First-principles data

## Nb2GaAl3 (space group R-3m)
r²SCAN results
cell volume per atom: 15.6 Å³ per atom

## AlBN2 (space group R3m)
SCAN results
cell volume per atom: 8.1 Å³ per atom

## cristobalite-type PNO (space group I212121, No. 24), uniaxially strained by -0.8% along [100]
r²SCAN results
cell volume per atom: 12.3 Å³ per atom

## Na2GeBr2Cl2 (space group Cmmm, No. 65), uniaxially strained by +1% along [010]
r²SCAN results
cell volume per atom: 27.0 Å³ per atom

## YAgTe2 (space group P-3m1, No. 164)
PET-MAD-S 1.6 (machine-learned potential) results
cell volume per atom: 28.7 Å³ per atom

## Fe2CoGe (space group P4/mmm, No. 123)
r²SCAN results
remark: doubtful
cell volume per atom: 12.2 Å³ per atom

## BaCa3Te4 (space group Pm-3m)
MACE-MPA-0 (machine-learned potential) results
cell volume per atom: 36.3 Å³ per atom

## PdInAu2Sn2 (space group R3m, No. 160)
HSEsol results
cell volume per atom: 21.8 Å³ per atom

## Mg3PBr3 (space group Pm, No. 6)
vdW-DF2 results
cell volume per atom: 31.0 Å³ per atom

## SrGe2Se3 (space group P-3m1)
LDA results
cell volume per atom: 23.9 Å³ per atom

## RaAlInBr6 (space group R3, No. 146)
HSE06+D3(BJ) results
cell volume per atom: 36.5 Å³ per atom

## Ca3ZnAg2 (space group P4/mmm, No. 123)
MS2 results
cell volume per atom: 24.8 Å³ per atom

## SrCaPb2TeSe3 (space group Pm, No. 6)
r²SCAN-L results
cell volume per atom: 30.7 Å³ per atom

## In2SbBi (space group P-4m2, No. 115)
r²SCAN results
cell volume per atom: 36.9 Å³ per atom

## La6MoO12 (space group R-3), at 8 GPa
PET-MAD-S 1.6 (machine-learned potential) results
cell volume per atom: 15.0 Å³ per atom

## TiCu3In4 (space group P4/mmm, No. 123)
PBEsol results
cell volume per atom: 17.0 Å³ per atom